First-principles data

formula, space group, functional, average volume per atom [Å³ per atom]
Heusler MnPd₂Ge, Fm-3m, DFT (r2SCAN), 14.8
CdBeSSe, Pmm2, DFT-PBEsol, 20.4